With DFT-r2SCAN, we obtain for Tl3V5O14 (space group P31m) a 11 component of the elastic stiffness tensor in Voigt notation of 139 GPa, a 12 component of the elastic stiffness tensor in Voigt notation of 74.9 GPa, a 13 component of the elastic stiffness tensor in Voigt notation of 25.5 GPa, a 33 component of the elastic stiffness tensor in Voigt notation of 26.1 GPa, a 44 component of the elastic stiffness tensor in Voigt notation of 16.0 GPa and a 15 component of the elastic stiffness tensor in Voigt notation of 0.7 GPa.
Calculations on Y<sub>4</sub>PtGa<sub>3</sub> intermetallic (space group Pmm2) with DFT-r2SCAN yield a 11 component of the elastic stiffness tensor in Voigt notation of 88.8 GPa, a 12 component of the elastic stiffness tensor in Voigt notation of 72.8 GPa, a 13 component of the elastic stiffness tensor in Voigt notation of 64.1 GPa, a 22 component of the elastic stiffness tensor in Voigt notation of 111 GPa, a 23 component of the elastic stiffness tensor in Voigt notation of 58.0 GPa and a 33 component of the elastic stiffness tensor in Voigt notation of 121 GPa.
Calculations on the barium indium nitride Ba<sub>3</sub>InN (space group C2/m) with r²SCAN+rVV10 yield a 11 component of the elastic stiffness tensor in Voigt notation of 34.1 GPa, a 12 component of the elastic stiffness tensor in Voigt notation of 17.7 GPa, a 13 component of the elastic stiffness tensor in Voigt notation of 4.4 GPa, a 22 component of the elastic stiffness tensor in Voigt notation of 38.9 GPa, a 23 component of the elastic stiffness tensor in Voigt notation of 6.5 GPa and a 33 component of the elastic stiffness tensor in Voigt notation of 65.7 GPa.
Calculations on FeC<sub>6</sub>O<sub>4</sub>Cl<sub>2</sub>·3H<sub>2</sub>O (space group C2/c) with r²SCAN+U+rVV10 yield a 11 component of the elastic stiffness tensor in Voigt notation of 41.7 GPa, a 12 component of the elastic stiffness tensor in Voigt notation of 19.5 GPa, a 13 component of the elastic stiffness tensor in Voigt notation of 24.7 GPa, a 22 component of the elastic stiffness tensor in Voigt notation of 37.5 GPa, a 23 component of the elastic stiffness tensor in Voigt notation of 18.1 GPa and a 33 component of the elastic stiffness tensor in Voigt notation of 52.1 GPa.
Calculations on Bi$_2$AlTe$_2$BrCl$_4$ (space group No. 15) with r²SCAN+rVV10 yield a 44 component of the elastic stiffness tensor in Voigt notation of 20.3 GPa, a 55 component of the elastic stiffness tensor in Voigt notation of 11.7 GPa, a 66 component of the elastic stiffness tensor in Voigt notation of 9.1 GPa, a 15 component of the elastic stiffness tensor in Voigt notation of 8.5 GPa, a 25 component of the elastic stiffness tensor in Voigt notation of -1.4 GPa and a 35 component of the elastic stiffness tensor in Voigt notation of -0.8 GPa.
With r²SCAN+U, we obtain for the bismuth zinc chromium oxide Bi<sub>2</sub>ZnCrO<sub>6</sub> (space group Cm) a 44 component of the elastic stiffness tensor in Voigt notation of 38.1 GPa, a 55 component of the elastic stiffness tensor in Voigt notation of 39.5 GPa, a 66 component of the elastic stiffness tensor in Voigt notation of 86.1 GPa, a 15 component of the elastic stiffness tensor in Voigt notation of -12.0 GPa, a 25 component of the elastic stiffness tensor in Voigt notation of -6.2 GPa and a 35 component of the elastic stiffness tensor in Voigt notation of 10.9 GPa.
With r²SCAN+U, we obtain for the strontium dysprosium molybdenum oxide Sr<sub>2</sub>DyMoO<sub>6</sub> (space group P2<sub>1</sub>/c) a 11 component of the elastic stiffness tensor in Voigt notation of 228 GPa, a 12 component of the elastic stiffness tensor in Voigt notation of 126 GPa, a 13 component of the elastic stiffness tensor in Voigt notation of 98.0 GPa, a 22 component of the elastic stiffness tensor in Voigt notation of 222 GPa, a 23 component of the elastic stiffness tensor in Voigt notation of 88.0 GPa and a 33 component of the elastic stiffness tensor in Voigt notation of 243 GPa.
Calculations on Y<sub>2</sub>CoNiAl<sub>4</sub> intermetallic (space group Amm2) with DFT-r2SCAN yield a 11 component of the elastic stiffness tensor in Voigt notation of 172 GPa, a 12 component of the elastic stiffness tensor in Voigt notation of 82.5 GPa, a 13 component of the elastic stiffness tensor in Voigt notation of 56.8 GPa, a 22 component of the elastic stiffness tensor in Voigt notation of 175 GPa, a 23 component of the elastic stiffness tensor in Voigt notation of 65.3 GPa and a 33 component of the elastic stiffness tensor in Voigt notation of 131 GPa.
With DFT-r2SCAN, we obtain for the silver aluminum chromium sulfide Ag<sub>2</sub>AlCr<sub>2</sub>S<sub>6</sub> (space group C2/m) a 11 component of the elastic stiffness tensor in Voigt notation of 112 GPa, a 12 component of the elastic stiffness tensor in Voigt notation of 33.4 GPa, a 13 component of the elastic stiffness tensor in Voigt notation of 31.6 GPa, a 22 component of the elastic stiffness tensor in Voigt notation of 118 GPa, a 23 component of the elastic stiffness tensor in Voigt notation of 23.7 GPa and a 33 component of the elastic stiffness tensor in Voigt notation of 170 GPa.
With DFT-r2SCAN, we obtain for Sc3MnSi3 (space group C2/m) a 11 component of the elastic stiffness tensor in Voigt notation of 194 GPa, a 12 component of the elastic stiffness tensor in Voigt notation of 58.3 GPa, a 13 component of the elastic stiffness tensor in Voigt notation of 43.2 GPa, a 22 component of the elastic stiffness tensor in Voigt notation of 183 GPa, a 23 component of the elastic stiffness tensor in Voigt notation of 64.6 GPa and a 33 component of the elastic stiffness tensor in Voigt notation of 211 GPa.
Calculations on the indium tin telluride In<sub>2</sub>SnTe<sub>2</sub> (space group C2/m) with r²SCAN+rVV10 (remark: elastically unstable) yield a 46 component of the elastic stiffness tensor in Voigt notation of -10.2 GPa.
Calculations on BaZn2(BO3)2 (space group P-1) with DFT-r2SCAN yield a 45 component of the elastic stiffness tensor in Voigt notation of 2.8 GPa, a 46 component of the elastic stiffness tensor in Voigt notation of 2.2 GPa and a 56 component of the elastic stiffness tensor in Voigt notation of 3.1 GPa.
With r²SCAN+rVV10, we obtain for SbBO<sub>3</sub> (space group P-1) a 11 component of the elastic stiffness tensor in Voigt notation of 67.3 GPa, a 12 component of the elastic stiffness tensor in Voigt notation of 23.2 GPa, a 13 component of the elastic stiffness tensor in Voigt notation of 13.3 GPa, a 22 component of the elastic stiffness tensor in Voigt notation of 132 GPa, a 23 component of the elastic stiffness tensor in Voigt notation of 1.4 GPa and a 33 component of the elastic stiffness tensor in Voigt notation of 44.2 GPa.
With DFT-r2SCAN, we obtain for the calcium cobalt rhodium phosphide CaCoRhP<sub>2</sub> (space group I-4m2) a 11 component of the elastic stiffness tensor in Voigt notation of 250 GPa, a 12 component of the elastic stiffness tensor in Voigt notation of 70.5 GPa, a 13 component of the elastic stiffness tensor in Voigt notation of 66.4 GPa, a 33 component of the elastic stiffness tensor in Voigt notation of 186 GPa, a 44 component of the elastic stiffness tensor in Voigt notation of 89.1 GPa and a 66 component of the elastic stiffness tensor in Voigt notation of 72.6 GPa.
Calculations on the barium strontium molybdenum oxide Ba<sub>3</sub>SrMo<sub>4</sub>O<sub>16</sub> (space group P1) with DFT-r2SCAN yield a 44 component of the elastic stiffness tensor in Voigt notation of 27.4 GPa, a 55 component of the elastic stiffness tensor in Voigt notation of 35.6 GPa, a 66 component of the elastic stiffness tensor in Voigt notation of 30.9 GPa, a 14 component of the elastic stiffness tensor in Voigt notation of -4.7 GPa, a 15 component of the elastic stiffness tensor in Voigt notation of 10.8 GPa and a 16 component of the elastic stiffness tensor in Voigt notation of -4.7 GPa.
With DFT-r2SCAN, we obtain for the zirconium manganese nitride Zr<sub>4</sub>MnN<sub>2</sub> (space group Cmcm) a 44 component of the elastic stiffness tensor in Voigt notation of 104 GPa, a 55 component of the elastic stiffness tensor in Voigt notation of 117 GPa and a 66 component of the elastic stiffness tensor in Voigt notation of 117 GPa.
With DFT-r2SCAN, we obtain for Ba3In2Sn4 (space group C2/m) a 46 component of the elastic stiffness tensor in Voigt notation of -0.6 GPa.
With DFT-r2SCAN, we obtain for Sc<sub>2</sub>AsSe (space group P6<sub>3</sub>/mmc) a 11 component of the elastic stiffness tensor in Voigt notation of 154 GPa, a 12 component of the elastic stiffness tensor in Voigt notation of 49.1 GPa, a 13 component of the elastic stiffness tensor in Voigt notation of 57.5 GPa, a 33 component of the elastic stiffness tensor in Voigt notation of 167 GPa and a 44 component of the elastic stiffness tensor in Voigt notation of 71.1 GPa.
With r²SCAN+U, we obtain for the magnesium nickel cobalt oxide Mg<sub>14</sub>NiCoO<sub>16</sub> (space group Pmmm) a 44 component of the elastic stiffness tensor in Voigt notation of 146 GPa, a 55 component of the elastic stiffness tensor in Voigt notation of 146 GPa and a 66 component of the elastic stiffness tensor in Voigt notation of 147 GPa.
Calculations on Pt<sub>5</sub>Al<sub>3</sub> intermetallic (space group Pbam) with DFT-r2SCAN yield a 11 component of the elastic stiffness tensor in Voigt notation of 339 GPa, a 12 component of the elastic stiffness tensor in Voigt notation of 146 GPa, a 13 component of the elastic stiffness tensor in Voigt notation of 185 GPa, a 22 component of the elastic stiffness tensor in Voigt notation of 311 GPa, a 23 component of the elastic stiffness tensor in Voigt notation of 183 GPa and a 33 component of the elastic stiffness tensor in Voigt notation of 315 GPa.
Calculations on Y<sub>6</sub>C<sub>3</sub>Se<sub>2</sub> (space group C2/m) with DFT-r2SCAN yield a 11 component of the elastic stiffness tensor in Voigt notation of 173 GPa, a 12 component of the elastic stiffness tensor in Voigt notation of 47.9 GPa, a 13 component of the elastic stiffness tensor in Voigt notation of 47.9 GPa, a 22 component of the elastic stiffness tensor in Voigt notation of 176 GPa, a 23 component of the elastic stiffness tensor in Voigt notation of 47.9 GPa and a 33 component of the elastic stiffness tensor in Voigt notation of 144 GPa.
With DFT-r2SCAN, we obtain for TiVRh intermetallic (space group Cmmm) a 44 component of the elastic stiffness tensor in Voigt notation of 77.2 GPa, a 55 component of the elastic stiffness tensor in Voigt notation of 76.5 GPa and a 66 component of the elastic stiffness tensor in Voigt notation of 111 GPa.
Calculations on ZrPd<sub>2</sub>Pt intermetallic (space group Cmcm) with DFT-r2SCAN yield a 11 component of the elastic stiffness tensor in Voigt notation of 341 GPa, a 12 component of the elastic stiffness tensor in Voigt notation of 139 GPa, a 13 component of the elastic stiffness tensor in Voigt notation of 134 GPa, a 22 component of the elastic stiffness tensor in Voigt notation of 323 GPa, a 23 component of the elastic stiffness tensor in Voigt notation of 134 GPa and a 33 component of the elastic stiffness tensor in Voigt notation of 336 GPa.
Calculations on YbPdPb (space group P-62m) with DFT-r2SCAN yield a 11 component of the elastic stiffness tensor in Voigt notation of 123 GPa, a 12 component of the elastic stiffness tensor in Voigt notation of 56.2 GPa, a 13 component of the elastic stiffness tensor in Voigt notation of 64.0 GPa, a 33 component of the elastic stiffness tensor in Voigt notation of 77.8 GPa and a 44 component of the elastic stiffness tensor in Voigt notation of 36.1 GPa.